Computed values

crystal, symmetry, method, result
CuSc₂InN, "P4/mmm, #123", MACE-MPA-0 (machine-learned potential), atomic volume 16 Å^3/atom
Ga₂AlBP₄, "I4̄2m, #121", HSE06, theoretical minimum direct band gap 1.810 eV